DFT results

| compound | system | method | remark | Bader charge of Ru (ground state) [e] | Bader charge of Ru (with the core hole, counting its charge) [e] |
|---|---|---|---|---|---|
| bare (0001)-oriented ruthenium surface | surface Ru atom (bonded to 9 Ru, and to 2 C and Co of the adsorbate; 0.1 Å above the adsorbate-free surface's top heavy atom; one of 2 alike) beside intact adsorbed dicobalt hexacarbonyl tert-butylacetylene, adsorbate coverage of 0.63 per nm² | r2SCAN on r2SCAN+rVV10 geometries | partly dissociated, with a bond stretched by over 18% | 0.16 | -0.16 |